Calculated properties

Calculations on the band of the O-H stretch of hydrogen-bonded OH bonded to two Hf (the lower in wavenumber of 2 such; one mode per cell) at the reacting site after the step O-H* + Si(nPr)Cl3 → O-Si(nPr)Cl2* + HCl on hydroxylated monoclinic HfO2(-111), with 2.3 terminal OH and 2.3 bridging OH per nm² (1.3 nm² cell) with DFT (PBEsol) (remark: not checked against measurements; the product may have lower forms) yield a per-cell infrared absorption intensity for light polarized normal to the surface of 21 km/mol.
With r2SCAN ΔSCF on r2SCAN+rVV10 geometries, we obtain for a Cl atom (bonded to Cl) of intact adsorbed Cl2 on clean monoclinic ZrO₂(1̄11) surface (areal coverage of 0.75 per square nanometer) (remark: not checked against measurements; at best metastable, as a reacted form is lower; less sure, as electrons probably drifted into a level that the hole pulls down) a Cl 2p3/2 core-level shift (CLS) from Cl bonded to Cl in the free Cl₂ molecule of -2.99 eV and a Cl 2p3/2 final-state shift with respect to Cl bound to Cl in gas-phase Cl₂ of -2.75 eV.
With transition-state theory on r2SCAN+rVV10, we obtain for one triplet O2 molecule in vitreous SnO₂ (at one cell's bottleneck, in a ring of 5 Sn and 5 O atoms, centred 1.64 Å from the nearest atom of the undisturbed glass, closest contact O to O 2.04 Å) (remark: not checked against measurements; a learned potential made the glass; the search can miss sites where the gas takes an electron or reacts; the gas is partly an ion, which semilocal DFT favours; some of the gas's spin passes to the glass; a lower path may be missing; uncertain by an order of magnitude or more; a real film may be far more permeable) a log10 of that cell's dilute-gas permeability in mol/(m s Pa) at 25 °C of -78.9, a log10 of that cell's dilute-gas permeability in mol/(m s Pa) at 200 °C of -55.7 and a log10 of that cell's dilute-gas permeability in mol/(m s Pa) at 400 °C of -43.9.
Calculations on TaF₅ adsorbed on H-precovered (13.8 nm⁻²) Si-terminated TaSi₂(101̄2) (surface cell area 1.53 nm²) with RPBE//rev-vdW-DF2 (remark: the same calculation in rev-vdW-DF2 missed its lab check on clean surfaces) yield a surface binding energy of the adsorbate, E_b (negative if bound) of -0.01 eV.
With harmonic transition-state theory on RPBE//rev-vdW-DF2, we obtain for the reaction NbF5* → NbF4* + F* on Si-terminated NbSi2(10-12) precovered with 13.7 F per nm² (1.53 nm² cell) (remark: the surface itself rearranges; an adsorbed state may be short-lived; it may split as it lands; the layer rearranges into a higher form than its reference, and a lower one may exist; may include a further rebuilding of the surface; no saddle, and the path may rise further; may be too fast, as any rise to the separated fragments isn't counted; the reactant is unbound in this method, so this means little) a log10 of the rate constant of the forward reaction in s⁻¹ at 200 °C of -37.2, a log10 of the rate constant of the forward reaction in s⁻¹ at 300 °C of -29.0 and a log10 of the rate constant of the forward reaction in s⁻¹ at 400 °C of -23.3.
Calculations on Mn on Ge's site in rutile GeO2 [P42/mnm] (net spin 3 μB at charge 0 and 4 μB at charge -1) with HISS (remark: such values missed their lab check) yield a luminescence band width at 0 K for capture of an electron by the defect with charge 0 of 0.75 eV and a spectral width of the emission at T = 0 K (h⁺ capture, initial q = -1) of 0.67 eV.
Calculations on the reaction MoH2Cp2* → MoH2(Cp)* + (Cp)* on Si-terminated tetragonal MoSi2(112) precovered with 4.8 CH3 per nm² (1.65 nm² cell) with harmonic transition-state theory on RPBE//rev-vdW-DF2 (remark: the surface itself rearranges; the layer rearranges into a higher form than its reference, and a lower one may exist; DFT didn't follow the whole path; may be too fast, as any rise to the separated fragments isn't counted) yield a base-10 logarithm of the reaction probability per incident gas molecule at 300 °C, if not blocked by the layer of -45.7.
Calculations on the dissociation of TaF₄(NiPr₂)⁻ into TaF₃(NiPr₂) and F⁻ in the gas phase with ωB97M-V//ωB97X-D3(BJ) (remark: not checked against measurements) yield a 0 K dissociation energy of 3.48 eV.
Calculations on the recoil ejection of N from the surface of initially clean Cu(110) with 2.8 N atoms added per nm² (0.72 nm² slab at 0 K, N launched along the outward normal from 0.02 Å below the top atom, 4 bonds to substrate Cu) with r2SCAN molecular dynamics (remark: this method missed its lab check on differences between elements' cohesive energies; from the kinematics of one elastic head-on hit from behind, so not a sputtering threshold) yield a minimum He projectile energy E_min for the threshold recoil of 7.39 eV, a minimum Ne projectile energy E_min for the threshold recoil of 5.28 eV, a minimum Ar projectile energy E_min for the threshold recoil of 6.65 eV, a minimum Kr projectile energy E_min for the threshold recoil of 10.4 eV, a minimum Xe projectile energy E_min for the threshold recoil of 14.7 eV and a lowest primary electron energy able to impart the threshold recoil of 31.6 keV.
Calculations on Cl on C's site at the threading edge (a-type) dislocation in SiC [P63mc] (4H polytype, Burgers vector 1/3⟨11-20⟩, line along [0001], glide plane (1-100), lowest core structure found, one defect per 10.1 Å of line) with HSE06 on r2SCAN geometries (remark: the same calculation in r2SCAN missed its lab check in Si; may not be converged with the cell's size; a better reconstructed core would probably bind less) yield a dislocation binding energy for a Fermi level 0.97 eV above the valence band maximum, positive if attractive of 4.76 eV and a dislocation binding energy for a Fermi level 1.89 eV above the valence band maximum, positive if attractive of 6.53 eV.
With ωB97M-V//ωB97X-D3(BJ), we obtain for the gas-phase dissociative ionization e⁻ + FeCpMe(CO)2 → FeMe(CO)2⁺ + Cp + 2 e⁻ (remark: not checked against measurements; a ground state's spin is unsure) a 0 K thermochemical limit for the reaction of 10.43 eV.
Calculations on the gas-phase dissociative electron attachment e⁻ + V(OH)(OEt)3 → V(OEt)3 + OH⁻ with B2GP-PLYP-D3(BJ)//ωB97X-D3(BJ) (remark: not checked against measurements) yield a 0 K thermochemical limit for the reaction of 2.42 eV.
With transition-state theory on r2SCAN+rVV10, we obtain for one H2O molecule in amorphous ZrSiO4 (remark: not checked against measurements; a learned potential made the glass; may hold only below about 10^-7 Pa; for the intact gas, which may also react with the glass; uncertain by an order of magnitude or more; a real film may be far more permeable; in some cells one of the path's saddles is unconfirmed, so the barrier may be too low, or a lower path may be missing) a decadic logarithm of the gas permeability coefficient in mol/(m s Pa), low-concentration limit, 25 °C, median of 5 model cells of -25.3.
Calculations on an Y substitutional on Al next to a Zr substitutional on Al (YAl–ZrAl) in alpha-Al₂O₃ [No. 167] (charge 0, spin 1/2, about C3 symmetry, nucleus: O with 3 Al at 1.81 to 1.96 Å and 1 Y at 2.08 Å, 4.07 Å from the atom with the most spin, mean of 3 alike) with r2SCAN on HSE06 geometries yield an electric quadrupole interaction constant eQV_zz/h of O-17 of 3.31 MHz and an integrated spin magnetization in the atom's Voronoi volume of 0.005 electrons.
Calculations on an H atom (neighbours Zn at 1.61 Å (which has 3 O), Zn at 2.04 Å (4 O), In at 2.31 Å (5 O); nearest O at 2.66 and 2.80 Å) at an O vacancy holding one H (charge +1; as H on metal; the missing O was bonded to 1 In and 3 Zn; nearest metals Zn at 1.7 Å, Zn at 2.2 Å, In at 2.2 Å, Zn at 2.5 Å and Zn at 3.2 Å) in a-In-Zn-O (cation ratio In:Zn = 1:3) with HSE06 on r2SCAN geometries (remark: such values missed their lab check, which had only other elements; a learned potential made the glass) yield a ²H quadrupole coupling constant C_Q of 0.060 MHz and a quadrupolar asymmetry parameter η_Q of 0.26.
Calculations on Si-N bond breaking by acid hydrolysis (H₃O⁺ in water, Si3N4 cluster model Si(NH₂)₃-NH₂) (6 added explicit waters, c(etchant) = 1 mol/L, along the associative path) with ωB97M-V/C-PCM//B3LYP-D4 (remark: this method missed its lab check; the change with temperature is unreliable; ωB97M-V's Si-N barriers are far below those from measured etch rates) yield a log10 of the Eyring rate constant per bond (s⁻¹) at 80 °C and 1 M etchant of 8.6 and a log10 of the Eyring rate constant per bond (s⁻¹) at 160 °C and 1 M etchant of 9.8.
Calculations on the gas-phase dissociative ionization e⁻ + Cu(acac)(C2Me2) → Cu(acac)⁺ + MeC≡CMe + 2 e⁻ (C2Me2: 2-butyne, acac: acetylacetonato) with B2GP-PLYP-D3(BJ)//ωB97X-D3(BJ) (remark: not checked against measurements; the double hybrid and the other functionals disagree) yield a 0 K thermochemical limit for the reaction of 10.16 eV.
With rev-vdW-DF2 with spin-orbit coupling, we obtain for a bilayer of H-MoSTe (S-Mo-Te from the bottom) in AbA CbC stacking (stacking sequence read from the bottom up, capital letters denote anions) (remark: not checked against measurements; rough, as the gap is nearly or fully closed) a VBM relative to the vacuum level above (at 0.03 of the way from Γ to K) of -3.575 eV, a wavefunction weight on layer 1 from the bottom at the valence band edge E_v of 97 %, a wavefunction weight on layer 2 from the bottom at the valence band edge E_v of 3 %, a CBM at K vs. vacuum (top surface) of -3.535 eV, a layer-projected weight of the conduction band minimum (CBM) on layer 1 from the bottom of 0.00 % and a layer-projected weight of the conduction band minimum (CBM) on layer 2 from the bottom of 100 %.
With r2SCAN meta-GGA, we obtain for the (110) surface of TiO2 [I41/amd] (anatase structure, 16.0 Å slab, relaxed in the 1×1 cell, cut between atomic planes 1.34 Å apart, with Ti and O outermost on both sides, for the outermost O atom) (remark: may depend on the slab's thickness; the clean faces are a reconstruction, which may need heat to form) a vertical shift from the bulk lattice site (positive towards the vacuum) of -0.12 Å, a lateral atomic relaxation from the bulk-truncated position of 1.38 Å, a net Bader charge of -1.03 e and a d_min(O-Ti) of 1.807 Å.
Calculations on a Sn substitutional on Si next to Na at an interstitial site (Sn_Si–Naᵢ) in α-quartz SiO₂ [No. 154] (charge 0, spin 1/2, about C1 symmetry, nucleus: O with 1 Si at 1.59 Å, 1 Sn at 2.03 Å and 1 Na at 2.19 Å, 2.03 Å from the atom with the most spin) with r2SCAN on HSE06 geometries yield an electric quadrupole interaction constant eQV_zz/h of O-17 of -4.89 MHz and an integrated spin magnetization in the atom's Voronoi volume of 0.026 electrons.
Calculations on an F atom (in ClF; bonded to Cl) of reacted ClF3 (split into ClF (on La) and 2 × F (on La)) on bare (0001)-oriented slab of hexagonal La₂O₃ (areal coverage of 0.83 per square nanometer) with PBEsol ΔSCF on r2SCAN+rVV10 geometries (remark: not checked against measurements; other products may be lower; a little less sure, as it converged slowly) yield a F 1s chemical shift referenced to gas-phase ClF₃, mean of 3 F bonded to Cl of -3.62 eV.
With HSE06 on r2SCAN geometries, we obtain for an H atom (neighbours In at 1.79 Å (which has 4 O), In at 2.16 Å (5 O); nearest O at 2.80 and 2.82 Å) at an O vacancy holding one H (charge 0; as H on metal; the missing O was bonded to 2 In, 1 Ga and 1 Zn; nearest metals In at 1.9 Å, In at 2.5 Å, Zn at 2.6 Å, Ga at 2.9 Å and Zn at 3.4 Å) in a-InGaZnO₄ at a low density of 4.75 g/cm³ (remark: a learned potential made the glass; it may ionize in a larger cell; this form is never the stable one in HSE06) a l = 0 component of the spin population in the atom's PAW augmentation sphere of 0.003 electrons.
With r2SCAN+rVV10, we obtain for the reaction N-Zr(NMe2)3* + NH3 + NH3 → N-Zr(NH2)(NMe2)2* + HNMe2 + NH3 (co-reactant's ligand exchange; following N-H* + Zr(NMe2)4 → N-Zr(NMe2)3* + HNMe2; the grafted Zr is bonded to one NH and one NH2 of the surface) on β-Si₃N₄(0001) (NH₂: 6.0/nm², NH: 6.0/nm²) (1.50 nm² supercell) (remark: not checked against measurements) a ΔE_rxn (separated reactants → separated products) of 0.27 eV, a ΔE_rxn (separated reactants → separated products, best site found) of -0.02 eV, a net energy change for adsorption plus surface reaction, starting from separated reactants and excluding product desorption of -0.75 eV and an E_des, both gas-phase products of 1.03 eV.
With G0W0@ωB97X-D3(BJ)//ωB97X-D3(BJ), we obtain for gaseous Zr(OMe)4(PH3) (name: tetramethoxo(phosphine)zirconium) (remark: not checked against measurements) a binding energy of occupied level 1 counted down from the HOMO, degenerate levels counted once of 9.5 eV, a binding energy of occupied level 2 counted down from the HOMO, degenerate levels counted once of 9.7 eV, a binding energy of occupied level 3 counted down from the HOMO, degenerate levels counted once of 10.3 eV, a binding energy of occupied level 4 counted down from the HOMO, degenerate levels counted once of 10.9 eV, a binding energy of occupied level 5 counted down from the HOMO, degenerate levels counted once of 11.3 eV and a binding energy of occupied level 6 counted down from the HOMO, degenerate levels counted once of 14.0 eV.